DFT results

Q: What does DFT (LDA) give for Sb incorporated on the Zr sublattice in zirconia (ZrO2) (P4_2/nmc, No. 137) (1 in 8) (remark: doubtful: it includes the strain energy of another functional's geometry)?
A: The substitution energy is 8.17 eV.

Q: What does DFT (LDA) give for Zn incorporated on the Si sublattice in nickel disilicide (NiSi2) (Immm, No. 71) (under +2% of biaxial strain in the (110) plane, 1 in 16) (remark: doubtful: it includes the strain energy of another functional's geometry)?
A: The substitution energy is -0.23 eV.

Q: What does DFT (LDA) give for Cd incorporated on the In sublattice in alpha-copper indium diselenide (1 in 8) (remark: doubtful: it includes the strain energy of another functional's geometry)?
A: The substitution energy is 0.32 eV.

Task: estimate the DFT-r2SCAN result for Zn incorporated on the La sublattice in Ba2LaSbO6 (R-3, No. 148) (1 in 4).
Answer: substitution energy 7.74 eV

Q: What does PET-OMat-S (machine-learned potential) give for Ti incorporated on the W sublattice in WGeSi (I4mm, No. 107) (1 in 9)?
A: The substitution energy is -0.93 eV.

Q: What does DFT (LDA) give for As substituting for Se in Mo2SeTe3 (P3m1) (1 in 4) (remark: doubtful: it includes the strain energy of another functional's geometry)?
A: The substitution energy is 1.09 eV.

Q: What does PET-OMat-S+D3(BJ) (machine-learned potential) give for N incorporated on the As sublattice in zinc blende gallium arsenide (1 in 16)?
A: The substitution energy is 0.56 eV.

Task: estimate the DFT-PBE result for O incorporated on the N sublattice (next to 5 Sc and 1 Y) in YSc2N3 (Cmcm, No. 63) (1 in 12) (remark: doubtful).
Answer: substitution energy -3.15 eV

Task: estimate the DFT-PBEsol result for C incorporated on the N sublattice (site 2 of 8) in TiGe3Si2N8 (Pm, No. 6) (1 in 24).
Answer: substitution energy 3.59 eV

Q: What does PET-OMat-S (machine-learned potential) give for Ta incorporated on the Ti sublattice in HfTiC2 (R-3m, No. 166) (1 in 7)?
A: The substitution energy is -0.31 eV.

Q: What does r2SCAN+D3(BJ) give for Br incorporated on the Te sublattice (site 1 of 2) in ε-gallium telluride (P-6m2, No. 187) (1 in 16)?
A: The substitution energy is 0.54 eV.

Q: What does DFT-PBE give for Lu incorporated on the Y sublattice in M'-yttrium tantalate (1 in 4)?
A: The substitution energy is -0.09 eV.